Simulation summary

At the DD-r2SCANH level, Rb$_2$SnH$_5$F (space group I4mm) (+2.25% axial strain along [100] at fixed cross-section) shows a calculated direct band gap of 4.766 eV and a median of the optical transition energies of 10.40 eV.
According to GW (G₀W₀@PBE), Al$_5$InP$_2$As$_4$ (space group P3m1) (ε_[1$\bar{1}$00] = -1%, uniaxial) has a calculated direct band gap of 2.002 eV.